Calculated properties

DD-r²SCAN gives B(Mg) in Mg1 O1 (Fm3̄m) (net spin 1 μB at charge 0 and 0 μB at charge -1) an acceptor ionization energy (0/-) of 7.47 eV and an acceptor level (0/-) below Ec of 1.15 eV. G₀W₀@r²SCAN + r²SCAN relaxation energies gives Se(O) in ordered Hf₀.₅Zr₀.₅O₂ (P2₁) (an ordered alloy, on the 2a site with 2 Zr + 1 Hf + 1 O neighbours at a mean 2.21 Å) (remark: an unsure finite-size correction; the host's gap may be too narrow; not converged with the cell's size; not checked against measurements) a transition level (4+/2+) above Ev of 1.22 eV. HISS gives the V(Si)–C(Si) pair in 4H-SiC (P6₃mc) (on the hexagonal site of Si and the quasi-cubic site of Si, net spin 3 μB at charge -1 and 2 μB at charge -2) (remark: the spin is unsure; this method missed its lab check) a double acceptor level (-/2-) above Ev of 2.74 eV and a double acceptor level (-/2-) below Ec of 0.95 eV. DD-RSH-CAM gives Au on B's site in BN (F-43m) (remark: not converged with the cell's size; spin-orbit coupling matters here, and is left out; less sure for a partly filled d or f shell) a double acceptor level (-/2-) above Ev of 4.11 eV and a double acceptor level (-/2-) below Ec of 2.43 eV. DFT-HSE06 predicts that Pt(Al) in ordered Ga₀.₅Al₀.₅Sb (P4̄m2) (an ordered alloy) (remark: spin-orbit coupling matters here, and is left out; a charge may not be stable; less sure for a partly filled d or f shell) has a donor level (+/0) above Ev of 0.22 eV, a donor ionization energy (+/0) of 0.88 eV, an acceptor ionization energy (0/-) of 0.45 eV, an acceptor level (0/-) below Ec of 0.65 eV, a double acceptor level (-/2-) above Ev of 0.94 eV and a double acceptor level (-/2-) below Ec of 0.15 eV. DD-r²SCAN gives the W(Hf)–Ca(Hf) pair in monoclinic HfO₂ (in its lowest form at each charge) (remark: not checked against measurements) an acceptor ionization energy (0/-) of 3.68 eV, a dε(0/-1)/dP, referenced to the VBM of 13 meV/GPa and a pressure dependence of the (0/-1) level depth below EC, d(EC − ET)/dP of -5 meV/GPa. r²SCAN with HSE06 band edges gives Er on Be's site in wurtzite BeO (P63mc) (remark: a charge may not be stable; the host's gap may be too narrow; this method missed its lab check; 4f levels left out) a double acceptor level (-/2-) above Ev of 8.77 eV and a double acceptor level (-/2-) below Ec of 0.80 eV. DD-r²SCAN predicts that Ca on Al's site next to Zn on Al's site in wurtzite AlN (P63mc) (in its lowest form at each charge) (remark: not checked against measurements) has an acceptor ionization energy (0/-) of 1.45 eV, a dε(0/-1)/dP, referenced to the VBM of 1 meV/GPa and a pressure dependence of the (0/-1) level depth below EC, d(EC − ET)/dP of 42 meV/GPa. DFT-HSE06 predicts that an adjacent Mn-on-W and O-on-Se substitution pair in suspended monolayer 2H-WSe₂ (remark: such values missed their lab check) has a double acceptor level (-/2-) above Ev of 2.20 eV, a double acceptor level (-/2-) below Ec of -0.13 eV and an ε(-1/-2) vs. vacuum of -3.27 eV. DFT-r2SCAN predicts that Cl on O's site next to Cl on O's site in Cu2O (Pn-3m) (in its lowest form at each charge) (remark: not checked against measurements) has an acceptor ionization energy (0/-) of 0.58 eV, a dε(0/-1)/dP, referenced to the VBM of -2 meV/GPa and a pressure dependence of the (0/-1) level depth below EC, d(EC − ET)/dP of 20 meV/GPa. DD-RSH-CAM gives Rh(Zr) in zircon (ZrSiO₄) (remark: less sure for a partly filled d or f shell; the carriers may be the host's own; a charge may not be stable) a triple acceptor level (2-/3-) above Ev of 6.69 eV and a triple acceptor level (2-/3-) below Ec of 1.31 eV. DD-RSH-CAM predicts that Ir(Ga) in CuAu-I Ga₀.₅Al₀.₅As (an ordered alloy) (remark: spin-orbit coupling matters here, and is left out; less sure for a partly filled d or f shell) has a donor level (+/0) above Ev of 0.65 eV, a donor ionization energy (+/0) of 1.36 eV, an acceptor ionization energy (0/-) of 1.02 eV and an acceptor level (0/-) below Ec of 1.00 eV. DFT-r2SCAN gives V(Y) in C-type Y₂O₃ (on the Y site with 6 O neighbours at a mean 2.28 Å, net spin 2 μB at charge +1 and 1 μB at charge 0) (remark: this method missed its lab check) a donor level (+/0) above Ev of 0.30 eV and a donor ionization energy (+/0) of 4.37 eV. DFT-r2SCAN gives interstitial O in amorphous InGaZnO4 of low density (5.53 g/cm³) (at a site where it rests at charge 0 as a peroxide ion, with O bonded to Zn at 1.89 Å, In at 2.10 Å, and O bonded to Ga at 1.88 Å, Zn at 2.13 Å) (remark: a learned potential made the glass; not checked against measurements, and a related check on crystals missed; one site in one model) a transition level (0/2-) above Ev of 0.29 eV. DFT-HSE06 predicts that S adatom on a freestanding 1T-phase HfS₂ monolayer (remark: one charge is never the lowest in HSE06 (negative U); a charge is only barely stable; such values missed their lab check) has a double acceptor level (-/2-) above Ev of 1.96 eV and a double acceptor level (-/2-) below Ec of 0.23 eV. As measured, GaAs (F-43m) has a defect level below the conduction band of 0.806 eV (for Mo, acceptor, substitutional, Ga site uncertain, luminescence). DFT-r2SCAN gives Mo(Ga) in zinc blende GaAs (F4̄3m) (in its lowest form at each charge) (remark: the spin is unsure; one charge would lose its carrier to a band) an acceptor ionization energy (0/-) of 1.01 eV, a dε(0/-1)/dP, referenced to the VBM of -4 meV/GPa and a pressure dependence of the (0/-1) level depth below EC, d(EC − ET)/dP of 115 meV/GPa. DD-RSH-CAM gives La(Sn) in tetragonal rutile SnO₂ (remark: less sure for a partly filled d or f shell; the carriers may be the host's own; a charge may not be stable; the host's gap may be too wide; this method missed its lab check) a donor level (+/0) above Ev of 1.53 eV and a donor ionization energy (+/0) of 2.61 eV. r²SCAN+rVV10 with HSE06 band edges predicts that Cr(Ge) in ordered GeSe₀.₇₅S₀.₂₅ (P1̄) (an ordered alloy, on the 2i site with 1 S + 2 Se neighbours at a mean 2.53 Å) (remark: less sure for a partly filled d or f shell; this method missed its lab check) has a donor level (+/0) above Ev of 0.24 eV, a donor ionization energy (+/0) of 1.21 eV, an acceptor ionization energy (0/-) of 1.14 eV and an acceptor level (0/-) below Ec of 0.31 eV. HISS predicts that Au on Si's site next to interstitial Na in diamond cubic Si (Fd-3m) (net spin 0 μB at charge 0 and 1 μB at charge -1, in a metastable form at charge 0) (remark: the spin is unsure; this method missed its lab check) has an acceptor ionization energy (0/-) of 0.84 eV and an acceptor level (0/-) below Ec of 0.58 eV. DFT-HSE06 predicts that the V(O)–V(O) pair in α-Al₂O₃ (net spin 1 μB at charge +1 and 0 μB at charge 0) has a donor level (+/0) above Ev of 4.32 eV and a donor ionization energy (+/0) of 3.80 eV. DD-RSH-CAM predicts that Re(Al) in ordered AlSb₀.₇₅As₀.₂₅ (P4̄3m) (an ordered alloy) (remark: spin-orbit coupling matters here, and is left out; less sure for a partly filled d or f shell) has a donor level (+/0) above Ev of 0.44 eV, a donor ionization energy (+/0) of 1.03 eV, an acceptor ionization energy (0/-) of 0.99 eV and an acceptor level (0/-) below Ec of 0.48 eV. DD-r²SCAN predicts that Se(O) in zincite (ZnO) (in its lowest form at each charge) (remark: not checked against measurements) has a donor level (+/0) above Ev of 0.69 eV, a dε(+1/0)/dP, referenced to the VBM of -9 meV/GPa and a pressure dependence of the (+1/0) level depth below EC, d(EC − ET)/dP of 25 meV/GPa. r²SCAN+rVV10 gives Pb on Ga's site in free-standing monolayer GaS (remark: such values missed their lab check) a donor level (+/0) above Ev of 1.40 eV, a donor ionization energy (+/0) of 1.41 eV, an ε(+1/0) vs. vacuum of -5.09 eV, an acceptor ionization energy (0/-) of 2.08 eV, an acceptor level (0/-) below Ec of 0.72 eV and an ε(0/-1) vs. vacuum of -4.41 eV. r²SCAN with HSE06 band edges predicts that Pt(Ta) in orthorhombic SrBi₂Ta₂O₉ (Cmc2₁) (remark: spin-orbit coupling matters here, and is left out; a charge may not be stable; less sure for a partly filled d or f shell; an unsure finite-size correction; the carriers may be the host's own; the host's gap is unsure) has a transition level (5+/4+) above Ev of 0.35 eV and a transition level (5+/4+) below Ec of 3.42 eV.